Simulation summary

Q: What does PBE0-D3(BJ) on r²SCAN+rVV10 geometries give for the reaction Zn-O + H2O → Zn-OH + H-O of one molecule with one Zn-O bond in amorphous InGaZnO4 (at one 2.06 Å bond picked as typical, with the attacked Zn bonded to 5 O, and the leaving O to 1 Ga, 1 Zn and 2 In at angles of 95°, 104° and 125° to the bond) (remark: a learned potential made the glass)?
A: The calculated gamma-point energy gap of the simulation cell before exposure to the molecule is 3.24 eV.

Q: What does r²SCAN give for a Zn atom (bonded to 4 O; 2.65 Å from the defect) at interstitial H (charge -1; as a hydroxyl; nearest metals Ga at 2.4 Å, Zn at 2.6 Å, In at 2.7 Å, In at 2.7 Å and Zn at 3.0 Å) in amorphous InGaZnO_x (In/Ga/Zn molar ratio 1/3/6) (remark: not checked against measurements; a learned potential made the glass; metals trap two of the electrons, and in HSE06 such forms are almost never as stable as charge +1; without the cell's charged background, about 0.2 eV higher per unit of positive charge; with the core hole its sign may differ)?
A: The Zn 1s binding energy shift in the initial-state approximation, relative to the Zn mean in the pristine film is 0.12 eV and the change in the atom's initial-state Zn 1s binding energy on introducing the defect is 0.09 eV.

Q: What does LAK on r²SCAN geometries give for an In atom (with a share of the trapped electrons; neighbours O at 2.06, 2.15 and 2.16 Å; nearest metal In at 2.87 Å; 1.28 Å from the defect) at an O vacancy holding one H (charge -1; as H on metal; the missing O was bonded to 2 In and 2 Zn; nearest metals In at 1.3 Å, In at 1.7 Å, In at 2.8 Å, Zn at 3.8 Å and Ga at 3.8 Å) in amorphous InGaZnO_x (In/Ga/Zn molar ratio 3/1/2) (remark: such values missed their lab check, which had only other elements; a learned potential made the glass; metals trap two of the electrons, and in HSE06 such forms are almost never as stable as charge +1)?
A: The ¹¹⁵In quadrupolar coupling constant C_Q is 379 MHz and the EFG asymmetry parameter η is 0.57.

Q: What does r²SCAN give for Sc solute at the (10-12)[1-210] STGB in hcp Ru (replacing Ru, 2.92 solute atoms per nm²)?
A: The minimum Sc-Ru internuclear distance is 2.63 Å, the Q_Bader of solute Sc is 1.54 e and the change in grain boundary normal expansion with respect to the clean boundary is 0.11 Å.

Task: estimate the LAK on r²SCAN geometries result for the metal atom (of those within 4 Å) whose 1s level changes most at interstitial H (charge +1) in amorphous InGaZnO_x (In/Ga/Zn molar ratio 3/2/1) (remark: such values missed their lab check; a learned potential made the glass).
Answer: magnitude of the ⁷¹Ga quadrupole coupling constant C_Q, averaged over 4 sites where the metal is Ga 19.2 MHz, smallest magnitude of the ⁷¹Ga quadrupole coupling constant C_Q over 4 sites where the metal is Ga 14.0 MHz, maximum absolute ⁷¹Ga quadrupolar coupling constant C_Q among 4 sites where that atom is Ga 28.8 MHz and 1σ dispersion of the absolute quadrupole coupling constant C_Q of gallium-71 over 4 sites occupied by gallium 6.6 MHz

Task: estimate the PBE0-D3(BJ)//ωB97X-D3(BJ) result for the gas-phase abstraction Ir(EtCp)(cod) + H → Ir(cyclo[CH2CH2CHCHCH2CHCHCH])(EtCp) + H2 (cod: 1,5-cyclooctadiene) (remark: the same calculation in ωB97M-V missed its lab check on activation energies).
Answer: enthalpic barrier at 298 K from infinitely separated reactants along the doublet reaction path 0.4 kJ/mol

Q: What does RPBE ΔSCF on r²SCAN+rVV10 geometries give for a C atom (bonded to 3 H and C) of intact adsorbed EtSH on bare (001) surface of C54-TiSi₂ (coverage = 0.64/nm2) (remark: not checked against measurements; the thin slab distorts; the surface is metastable, as it has a lower form; the hole is probably overscreened in this small cell; a charge-transfer final state, so the main line may lie higher)?
A: The core-level C 1s binding-energy shift (relative to C bonded to 3 H and C in gaseous EtSH, after adding the adsorbate-free surface's work function) is -1.00 eV.

Task: estimate the r²SCAN with HSE06 band edges result for the point defect Ga_Pb in tetragonal PbTiO₃ (P4mm) (remark: the host's gap is unsure; this method missed its lab check).
Answer: (+1/-1) CTL above the VBM 2.05 eV and (+1/-1) CTL below the CBM 1.00 eV

Task: estimate the DD-PBE0 on r²SCAN geometries result for an extra Ba atom in amorphous Al2O3 (charge +2, Fermi level at mid-gap, mean over cells' lowest sites) (remark: not checked against measurements; a learned potential made the glass; the glass settled further in some cells).
Answer: solution energy referenced to the isolated Ba atom -5.10 eV

Task: estimate the optB88-vdW//r²SCAN+rVV10 result for the reaction O-H* + HfCpCl3 → O-Hf(C5H5)Cl2* + HCl (HfCpCl3 = trichloro(cyclopentadienyl)hafnium) on OH-terminated amorphous HfO₂ (6.7 OH nm⁻²) (1.19 nm² of surface per supercell) (remark: not checked against measurements; one patch of a glass that a learned potential made).
Answer: reaction energy including product desorption, relative to the separated reactants -1.05 eV

Task: estimate the r²SCAN result for a Zn atom (bonded to 4 O; 3.71 Å from the defect) at interstitial H (charge -1; as a hydroxyl; nearest metals Ga at 2.3 Å, Zn at 2.4 Å, Ga at 2.7 Å, Ga at 2.8 Å and Zn at 2.9 Å) in a-GaZnO (Ga:Zn = 1:2) (remark: not checked against measurements; a learned potential made the glass; metals trap two of the electrons, and in HSE06 such forms are almost never as stable as charge +1; without the cell's charged background, about 0.2 eV higher per unit of positive charge; with the core hole its sign may differ).
Answer: Zn 1s binding energy shift in the initial-state approximation, relative to the Zn mean in the pristine film -0.09 eV and change in the atom's initial-state Zn 1s binding energy on introducing the defect 0.01 eV

Task: estimate the harmonic transition-state theory on r²SCAN+rVV10//rev-vdW-DF2 result for the ring-opening step cyclo[C(C)CCHCHCH]* -> CCHCHCHCC* on the Rh(111) surface (remark: the same calculation in rev-vdW-DF2 missed its lab check on barriers; the slab's lower magnetic state isn't used).
Answer: log10 k_f(200 °C) in s⁻¹ 5.5, log10 k_f(300 °C) in s⁻¹ 7.0, log10 k_f(400 °C) in s⁻¹ 8.0 and log10 of the reverse rate coefficient in s⁻¹ at 300 °C 2.9

Q: What does B3LYP-D4/C-PCM give for the second transition state in the aqueous cleavage of the Si-O bond of Si(OH)-O at a bridgehead of the cage Si(OSiH2O)3SiH (a cluster model of SiO2) by acid hydrolysis with H3O⁺ (3 further explicit waters, etchant at 1 mol/L, associative path; at this point: H transfer)?
A: The internuclear distance of the scissile Si–O bond to the leaving group is 1.864 Å and the magnitude of the unstable-mode frequency is 364 cm^-1.

Q: What does PBE0-D3(BJ)//ωB97X-D3(BJ) give for ion-pair production in the gas phase (e + RhCl(CO)₂ → CO⁺ + RhCl(CO)⁻ + e) (remark: not checked against measurements)?
A: The thermochemical threshold E_th(0 K) is 13.23 eV.

Task: estimate the HSE06 result for C on O's site in MgO (Fm-3m) (charge 0, spin 1, about D3d symmetry, nucleus: Mg with 5 O at 2.04 to 2.14 Å and 1 C at 2.18 Å, 2.18 Å from the atom with the most spin, mean of 6 alike).
Answer: C_Q(²⁵Mg) -4.71 MHz, EFG asymmetry parameter η 0.02, ∫(ρ↑ − ρ↓) dV over the atom's Voronoi cell 0.044 electrons, s-projected spin magnetization within the atom's PAW sphere 0.004 electrons, local p-channel spin population (PAW-sphere projection) 0.007 electrons and d-orbital spin population in the atom's PAW sphere 0.005 electrons

Task: estimate the ωB97M-V without VV10//ωB97X-D3(BJ) result for gaseous Hdmpd (name: 2,4-dimethyl-1,3-pentadiene).
Answer: electric dipole moment 0.52 D and mean static electronic polarisability 13.6 Å^3

Q: What does r²SCAN+rVV10 give for a neutral Te atom on P's site in H-covered InP(001)-2×2 (one H on each dimer, 1.39 nm² cell)?
A: The mean Te–host bond length with Te two atomic layers below the topmost layer is 2.90 Å, the mean length of the Te atom's bonds to the host (in the fifth atomic layer) is 2.87 Å, the mean length of the Te atom's bonds to the host (in the seventh atomic layer) is 2.86 Å and the mean length of the Te atom's bonds to the host (in the ninth atomic layer) is 2.85 Å.

Task: estimate the rev-vdW-DF2 result for the band of the Si-O stretch of O bonded to Hf and Si (mixed with the motion of the slab's own bonds; one mode per cell) at the reacting site before the step O-H* + O-HfCl3* → (O)2HfCl2* + HCl (earlier: HfCl4 binds at O-H and loses Cl as HCl) on amorphous SiO₂ surface with 4.1 OH groups per nm² (computational cell 1.5 nm² in area) (remark: one small patch, and a learned potential made the glass).
Answer: average length of the bonds undergoing the stretching vibration 1.599 Å

Task: estimate the PBEsol on HSE06 geometries result for the model's only O atom bonded to one H and one Si in the amorphous SiO2 in a stack of SiO₂/Si(001) (biaxial strain: 1.5%, compressive) (remark: atoms' shifts narrowly missed their lab check; one small model of the interface).
Answer: oxygen 1s core-level binding-energy shift (initial state) from the average over the amorphous SiO₂ interior -0.51 eV

Task: estimate the r²SCAN result for B_i in an amorphous-Al₂O₃ stack bounded by Mo(110) electrodes, with 6.2 more O atoms per nm² (1.2 angstrom from the electrode's outer atomic plane at interface no. 1, 8.9×10¹³ per square centimetre) (remark: one site in one model; not checked against measurements).
Answer: formation energy at the electrode's Fermi level (against α-rhombohedral B) -0.17 eV

Task: estimate the ωB97X-D3(BJ) result for gaseous Zn(NEtMe)2 (name: bis(ethylmethylamido)zinc).
Answer: center-to-ligand Zn-N separation 1.809 Å and N–Zn–N angle 179 deg

Q: What does ωB97M-V without VV10//ωB97X-D3(BJ) give for gaseous Zr(OMe)4(CO) (name: carbonyltetramethoxozirconium) (remark: not checked against measurements)?
A: The mean static electronic polarisability is 19.0 Å^3.

Task: estimate the transition-state theory on ωB97M-V//r²SCAN+rVV10 result for C6H6 adsorbed on amorphous Si3N4 with 4.3 NH2 and 4.3 NH per nm² (1.16 nm² cell) (remark: not checked against measurements; one patch of a glass that a learned potential made; the slab has a lower form).
Answer: Arrhenius E_a for molecular desorption at 250 °C 0.48 eV, common logarithm of k_des in s⁻¹ for the molecularly adsorbed species leaving intact at 150 °C 9.2, common logarithm of k_des in s⁻¹ for the molecularly adsorbed species leaving intact at 250 °C 10.3, common logarithm of k_des in s⁻¹ for the molecularly adsorbed species leaving intact at 350 °C 11.1 and common logarithm of k_des in s⁻¹ for the molecularly adsorbed species leaving intact at 450 °C 11.6

Task: estimate the r²SCAN on HSE06 geometries result for the N_O–N_O center in bixbyite In₂O₃ (Ia-3) (charge +3, spin 1/2, about C1 symmetry, nucleus: In with 5 O at 2.08 to 2.17 Å, 2.75 Å from the atom with the most spin) (remark: the isotropic part lacks core polarization).
Answer: Fermi contact hyperfine parameter a of ¹¹⁵In 33.6 MHz and ¹¹⁵In anisotropic HF coupling A_aniso (A∥ = A_iso + 2A_aniso) 2.85 MHz

Task: estimate the transition-state theory on r²SCAN+rVV10 result for the reaction Si-N + H2O → Si-OH + H-N of one molecule with one Si-N bond in hydrogenated amorphous silicon carbonitride (SiCN:H) with 21% H (modelled as Si46N32C26H28) (at one 1.84 Å bond picked for a low transition state, with the attacked Si bonded to 1 N and 3 C, and the leaving N to 3 Si at angles of 84° and 132° to the bond) (remark: not checked against measurements; the glass is a bond-switching model; no tunnelling or back reaction).
Answer: log10 of the pre-exponential factor in s⁻¹ at 25 °C, including the zero-point contribution 12.7, log10 of the pre-exponential factor in s⁻¹ at 400 °C, including the zero-point contribution 12.0 and log10 of the pre-exponential factor in s⁻¹ at 900 °C, including the zero-point contribution 11.7

Q: What does harmonic transition-state theory on rev-vdW-DF2 give for the reaction CHCHC* → C2H2* + C* on Ni/Si-terminated NiSi(010) (axes b < a < c) (remark: this method missed its lab check on barriers; the barrier may be too low, as DFT didn't follow the whole path)?
A: The log10 k_f(200 °C) in s⁻¹ is -0.5, the log10 k_f(300 °C) in s⁻¹ is 1.9, the log10 k_f(400 °C) in s⁻¹ is 3.6 and the log10 of the reverse rate coefficient in s⁻¹ per surface site at 300 °C, for unit coverages of the reacting species is 5.6.

Q: What does r²SCAN+rVV10 give for one Ar atom in porous organosilica glass (SiCOH) with Me/Si = 2/3 (simulation cell: Si₂₇C₁₈O₄₅H₅₄) (lowest-energy interstitial site of one cell, centre 2.91 Å from the nearest pristine host atom, shortest contact with the host Ar···H 3.00 Å, static configuration) (remark: the glass is a bond-switching model)?
A: The net charge on the Ar atom by Bader partitioning is 0.00 e, the maximum host-atom displacement is 0.12 Å and the host strain energy is 0.00 eV.

Q: What does HSE06 ΔSCF give for a Hf atom (bonded to 5 O at 1.94 to 2.15 Å; 2.2 Å from the defect's centre; 0.8 Å into the amorphous HfO2 from the interface) at an O vacancy (charge +1; spin moment 1 μB; 2.7 Å into the amorphous HfO2 from the interface) in a stack of amorphous SiO₂ capped with amorphous HfO₂ (remark: atoms' shifts narrowly missed their lab check; one small model of the interface; the mean of any spin-split line; includes a wider rearrangement of the stack; includes a move of the unpaired electrons, which photoemission may not show; the frozen core made Hf's shifts 21% too large in test molecules)?
A: The Hf 4f binding energy shift with respect to the same atom without the defect is -0.29 eV.

Q: What does r²SCAN-D4/SMD//B3LYP-D4 give for the cleavage of the Ga–P bond by HF in water for the Ga(OH)₂(H₂O)-PH₂ cluster model of GaP (no further explicit waters, etchant at 1 mol/L, a path on which the metal first binds the new group) (remark: this method missed its lab check; the change with temperature is unreliable; the metal has fewer neighbors than in many solids, so may react far more easily than its film; the metal may hold too few waters; ωB97M-V's barriers on metals are below measured ones)?
A: The base-10 logarithm of the per-bond Eyring rate in s⁻¹ at 80 °C and an etchant concentration of 1 mol L⁻¹ is 3.5.

Q: What does GGA-PBEsol give for 12.5% Ce-substituted polar orthorhombic ZrO₂ (space group Pca21), clustered dopant configuration (stress: 0, cell: Zr₂₈Ce₄O₆₄, polarization switching: homogeneous, path: via tetragonal) (remark: the same calculation in r2SCAN+rVV10 missed its lab check; real films switch at far lower fields)?
A: The forward intrinsic coercive field (maximum-slope estimate from the switching path) is 6.3 MV/cm and the theoretical intrinsic coercivity from the steepest slope of the polarization-reversal path, backward is 6.4 MV/cm.

Q: What does B2GP-PLYP-D3(BJ)//ωB97X-D3(BJ) give for gaseous Al(OH)3 (name: trihydroxoaluminium) (remark: not checked against measurements; the ion is at best metastable)?
A: The adiabatic electron affinity E_ea is -0.03 eV and the vertical detachment energy of the anion is 0.89 eV.

Task: estimate the rev-vdW-DF2 result for CHNH₂(a) → NH₂(a) + CH(a) at the Al-terminated RuAl(100) surface (remark: this method missed its lab check).
Answer: E_TS − E_IS, with the adsorbed reactant as initial state 0.64 eV